formula; symmetry; case; functional; remark; result
Pt on C(111) diamond fully capped with H (one per top C atom), single-adatom limit; -; -; rev-vdW-DF2; "the same calculation in r2SCAN+rVV10 missed its lab check on barriers; it has partly or wholly broken a bond of the surface"; hopping diffusion barrier in the easiest direction 1.568 eV
near-interface V_O, SiO2 on the polar faces of GaN; -; 3.0 Å into the amorphous SiO2 from interface 1, the Ga face, (0001), of GaN against SiO2, total charge +1, reaction: Si-H-Si → Si-Si + H on a nearby anion; r2SCAN + transition-state theory with a kT/h prefactor; "one path at one site in one model; not checked against measurements"; "log10 of the zero-point-corrected forward rate per second (at 125 °C) -14.3; log10 of the zero-point-corrected forward rate per second (at 400 °C) -3.0"
gas-phase conversion of SiCl(CH3)3 to SiCl(CH3)2(OCH2CH3) via protonolysis by CH3CH2OH with release of CH4; -; -; ωB97X-D3(BJ); -; "reaction entropy at 298 K and 1 bar -17.3 J/(mol K); zero-point contribution to the reaction enthalpy -1.9 kJ/mol"
α-quartz SiO2; P3221, No. 154; S–Mg complex (SO–MgSi), charge -1, spin 1/2, about C1 symmetry, nucleus: O with 2 Si at 1.61 Å, 3.04 Å from the atom with the most spin; HSE; -; "isotropic ¹⁷O hyperfine coupling a -4.23 MHz; axial ¹⁷O hyperfine coupling b (A∥ = a + 2b) -4.02 MHz; quadrupole coupling eQVzz/h of ¹⁷O -5.35 MHz; field-gradient asymmetry η 0.23; net spin on the atom (in its Voronoi cell) 0.023 electrons; net s spin on the atom (in its PAW sphere) 0.001 electrons"
zinc blende GaP; F-43m, No. 216; Rh on the Ga site (RhGa), net magnetization 3 μB (q = -1), 2 μB (q = -2); HISS + one-dimensional multiphonon theory with HSE06 coupling; "from an extrapolated curve; such values missed their lab check badly, and real capture can be far faster"; direct multiphonon capture cross-section at 300 K (electron capture at charge -1) 6.8e-18 cm²
H-covered Si(001)-2×1, strained by −3.0% in its plane; -; neutral N atom on Si's site, 2.22 nm² cell; HSE06-D3(BJ)//r2SCAN+rVV10; "includes a rearrangement of the surface; its k-points omit Γ, so the gap may be too wide; the dopant has lost some of that site's bonds"; "calculated gap of the thin slab with its surface states (with N in the second atomic layer) 1.07 eV; highest occupied level of the slab (with N in the second atomic layer, relative to vacuum) -4.64 eV; lowest unoccupied level of the slab (with N in the second atomic layer, relative to vacuum) -3.57 eV"
amorphous In-Zn-O with In:Zn = 1:3; -; "O atom (bonded to 2 In and 2 Zn; 2.77 Å from the defect) at interstitial H (charge -1; as a hydroxyl; nearest metals Zn at 2.3 Å, Zn at 2.5 Å, Zn at 2.7 Å, In at 2.7 Å and In at 2.7 Å)"; LAK on r2SCAN geometries; "such values missed their lab check; a learned potential made the glass; it may ionize in a larger cell; metals trap two of the electrons, and in HSE06 such forms are almost never as stable as charge +1; the sign means little, as η is near 1"; quadrupole coupling C_Q of ¹⁷O 2.70 MHz
Ru(0001), with a full layer of H in fcc hollows; -; "Si atom (in a molecule with no bond to the surface; bonded to N and 3 C) of intact adsorbed SiMe3(NMe2), coverage 0.99 per nm²"; r2SCAN ΔSCF on r2SCAN+rVV10 geometries; not checked against measurements; initial-state part of the Si 2p3/2 shift (relative to Si bonded to N and 3 C in gaseous SiMe3(NMe2), after adding the adsorbate-free surface's work function) 0.61 eV
alpha-GaN; -; Li–Mn complex (Li_i–Mn_Ga), charge 0, spin 5/2, about Cs symmetry, nucleus: Mn with 4 N at 1.99 to 2.15 Å and 1 Li at 2.31 Å, part of the defect and with the most spin; PBEsol on HSE06 geometries; -; net spin on the atom (in its Voronoi cell) 4.295 electrons
TaN(100) (cubic, clean, distorted); -; "surface Ta atom (bonded to 5 N, and to Cl of the adsorbate; 0.5 Å below the adsorbate-free surface's top heavy atom) beside reacted SiH3Cl (split into SiH2 (on N and Ta), H (on Ta) and Cl (on Ta)), areal coverage of 0.65 per square nanometer"; r2SCAN on r2SCAN+rVV10 geometries; "the thin slab distorts; the surface is metastable, as it has a lower form; other products may be lower"; "Bader charge of Ta (ground state) 1.89 e; Bader charge of Ta (with the core hole, counting its charge) 1.37 e"
neutral hydrolysis in water of the Si–C linkage in SiF3–CH2F (cluster model of a low-k film as made or after plasma exposure); -; +3 explicit H2O, pure H2O, associative; PBE0-D3(BJ)/SMD//B3LYP-D4; this method missed its lab check; "Gibbs energy barrier at 25 °C (largest rise from the reactants or any minimum reached first) 125.4 kJ/mol; log10 of the Eyring rate per bond in s⁻¹ (25 °C, in pure water) -9.2"
hexagonal La2O3; P-3m1; N on O's site next to interstitial H, charge -1, spin 1/2, on the O site with 6 La at a mean 2.73 Å, about C3v symmetry, nucleus: H with 1 N at 1.05 Å and 3 La at 2.38 Å, part of the defect and with the most spin; HSE; this charge is never the stable one; "principal ¹H hyperfine value (smallest in size) -10.2 MHz; principal ¹H hyperfine value (middle in size) -10.2 MHz; principal ¹H hyperfine value (largest in size) 20.4 MHz"
gaseous GeHEt3; -; name: triethylgermane; binary-encounter-Bethe (BEB) theory on G0W0 levels//ωB97X-D3(BJ); not checked against measurements; "total electron-impact ionization cross section at 10 eV 0.0203 Å²; total electron-impact ionization cross section at 12 eV 0.760 Å²; total electron-impact ionization cross section at 15 eV 3.13 Å²; total electron-impact ionization cross section at 20 eV 8.51 Å²; total electron-impact ionization cross section at 30 eV 16.1 Å²; total electron-impact ionization cross section at 50 eV 21.8 Å²"
single Ir_N substitution 4.3 Å below the (100) surface of TiN; -; -; rev-vdW-DF2; this method missed its lab check on pure metals; substitution energy (Ir taken from solid Ir, N returned to gaseous NH3 minus 3/2 H2) 7.21 eV
reaction Mo(PhEt)2* → Mo(PhEt)* + PhEt* on Mo(321) precovered with 5.4 CO per nm²; -; 1.67 nm² cell, PhEt: ethylbenzene; r2SCAN+rVV10//rev-vdW-DF2; the same calculation in rev-vdW-DF2 missed its lab check on clean surfaces' barriers; "energy of the transition state relative to the gas-phase reactant -3.99 eV; energy of the transition state less that on the clean surface, both relative to the gas 2.01 eV"
lone Mn adatom at a square-microfaceted A step on Al(111); -; -; transition-state theory on r2SCAN+rVV10; "this method missed its lab check on barriers; the adatom is metastable, as it's lower once it enters or rearranges the surface"; "rate per path of hopping along the step's foot (25 °C) 690000 s⁻¹; rate per path of hopping along the step's foot (100 °C) 1.5e+07 s⁻¹; rate per path of hopping along the step's foot (250 °C) 5.4e+08 s⁻¹; rate per path of hopping along the step's foot (400 °C) 3.9e+09 s⁻¹"